compound; space group; theory; ε_1 at 633 nm; absorptive part ε_2 of the complex permittivity for 633 nm light
Sr2MgPt2In3; Cm; r²SCAN; -2.1; 12
WRh₃Ga₂; No. 123; r²SCAN; -2.8; 27
Pt3As2; C2/c; r²SCAN; -4.5; 22
antiperovskite Ni₃InN; -; r²SCAN; 5.2; 8.9
La2PdAu3; Pmm2; r²SCAN; -2.9; 8.1
AsTe; No. 164; r2SCAN+rVV10; -22; 60
SmFe4Al8; I4/mmm; r²SCAN; 0.04; 18
Ca₆Sb₂ON; No. 225; r²SCAN; 3.9; 1.9
La₃Cu₄Sn₄; No. 71; r²SCAN; 7.5; 20
titanium(III) phosphide (TiP); No. 194; r²SCAN; 5.7; 14
TaPd₄Au₄; No. 139; r²SCAN; -3.5; 30
Mn₃S₄; No. 227; r²SCAN; 4.1; 5.8
BaSrPdSi₃; No. 69; r²SCAN; 1.5; 7.5
Zr3IrN; Cmcm; r²SCAN; -0.70; 19
Re₂SbO₆; No. 15; r²SCAN; 1.9; 5.2
Ba₂Pt₆BP; No. 166; r²SCAN; 3.3; 22